First-principles data

## lone Co adatom at a square-microfaceted A step on Cu(111)
transition-state theory on r²SCAN+rVV10 results
remark: this method missed its lab check on barriers; only a scale, as the barrier is under 3 kT
adatom jump rate per path on the terrace at 25 °C: 3.3e+11 s⁻¹
adatom jump rate per path on the terrace at 100 °C: 4.5e+11 s⁻¹
adatom jump rate per path on the terrace at 250 °C: 6.5e+11 s⁻¹
adatom jump rate per path on the terrace at 400 °C: 8e+11 s⁻¹

## single Rh adatom at an Ge-substituted B-type step of Rh(111), with every second edge atom replaced by Ge
transition-state theory on PBEsol results
remark: the same calculation in r2SCAN+rVV10 missed its lab check on barriers; the adatom is metastable, as it's lower once it enters or rearranges the surface; the added element's arrangement is assumed
adatom jump rate per path on the terrace at 25 °C: 1.1e+09 s⁻¹
adatom jump rate per path on the terrace at 100 °C: 5e+09 s⁻¹
adatom jump rate per path on the terrace at 250 °C: 2.8e+10 s⁻¹
adatom jump rate per path on the terrace at 400 °C: 7.4e+10 s⁻¹